{"compound": "In3SiCP2N", "space_group": "Pm", "method": "MACE-MPA-0 (machine-learned potential)", "Debye temperature from elastic constants [K]": 308.5}
{"compound": "Sc2Cu2Al", "space_group": "Immm", "method": "DFT-PBEsol", "Debye temperature from elastic constants [K]": 335.6}
{"compound": "TaCoNiTi", "space_group": "F-43m", "method": "DFT-PBEsol", "Debye temperature from elastic constants [K]": 151.2}
{"compound": "Pd3Ag2Cu2", "space_group": "C2/m", "method": "DFT-r2SCAN", "Debye temperature from elastic constants [K]": 271.1}
{"compound": "Hf2ZrPd4Ge2Si2", "space_group": "Immm", "system": "on the lattice of Hf2ZrNi4Ge2Si2", "method": "DFT-PBEsol", "Debye temperature from elastic constants [K]": 459.9}
{"compound": "ScIrCo2", "space_group": "P4/mmm", "method": "DFT-PBEsol", "Debye temperature from elastic constants [K]": 405.1}
{"compound": "La3Ga", "space_group": "P4/mmm", "method": "DFT-PBEsol", "Debye temperature from elastic constants [K]": 168.2}
{"compound": "K4ThSe4", "space_group": "C2/m", "method": "DFT-r2SCAN", "Debye temperature from elastic constants [K]": 165.0}
{"compound": "IrCo", "space_group": "Pm-3m", "method": "DFT-r2SCAN", "remark": "not the ground state", "Debye temperature from elastic constants [K]": 349.9}
{"compound": "Nb3Co4Ge4", "space_group": "Immm", "system": "on the lattice of Hf3Co4Ge4", "method": "DFT-r2SCAN", "Debye temperature from elastic constants [K]": 429.3}
{"compound": "CaYCo2Si", "space_group": "Imm2", "method": "DFT-r2SCAN", "Debye temperature from elastic constants [K]": 335.6}
{"compound": "WN", "space_group": "Pnma", "method": "DFT-HSE06", "Debye temperature from elastic constants [K]": 596.5}
{"compound": "ZrNiSi2", "space_group": "Cmcm", "method": "DFT-r2SCAN", "Debye temperature from elastic constants [K]": 497.9}
{"compound": "Ir4In3Sn3", "space_group": "P2/m", "method": "DFT-HSE06", "Debye temperature from elastic constants [K]": 270.1}
{"compound": "CsCuAs", "space_group": "C2/m", "method": "DFT-PBEsol", "Debye temperature from elastic constants [K]": 161.6}
{"compound": "Sr4Ni3P", "space_group": "Pmm2", "system": "on the lattice of Sr4Pt3P", "method": "DFT-PBEsol", "Debye temperature from elastic constants [K]": 225.8}